{"formula": "Hf3AlN (001) on CdCl2 (0001)", "xc": "r²SCAN+rVV10", "remark": "this method failed a lab check: work of separation", "work of separation [J/m²]": 1.48}
{"formula": "Hf3Ge2 (110) on GaSe (0001) [P6_3/mmc]", "xc": "r²SCAN+rVV10", "shortest distance across [Å]": 2.44, "interface dipole [eV]": -0.57}
{"formula": "Zr2InN (0001) on hexagonal CdSe (0001)A", "xc": "r²SCAN+rVV10", "remark": "this method failed a lab check: work of separation", "work of separation [J/m²]": 2.84}
{"formula": "CaSr on top of a-Al2O3", "xc": "r²SCAN with HSE06 band edges", "remark": "a learned potential made the glass; doubtful", "hole barrier [eV]": 5.09}
{"formula": "LaRu2/ZnO (0001) Schottky contact", "xc": "DFT (r2SCAN)", "interface energy [J/m²]": -4.35}
{"formula": "largely disordered NbY on top of a-Al2O3, with 4.5 interfacial O atoms per nm²", "xc": "DFT (r2SCAN)", "remark": "a learned potential made the glass", "work function of the parted electrode [eV]": 3.090}
{"formula": "crystalline NiW on top of a-Al2O3, with 4.5 interfacial O atoms per nm²", "xc": "DFT (r2SCAN)", "remark": "a learned potential made the glass", "work function of the parted electrode [eV]": 5.166, "unrelaxed work of separation [J/m²]": 2.184}
{"formula": "amorphous Al0.5Sn0.5O1.5N0.17 on 4H-SiC", "xc": "r²SCAN with hybrid band edges", "remark": "a learned potential made the glass", "hole barrier [eV]": 1.726}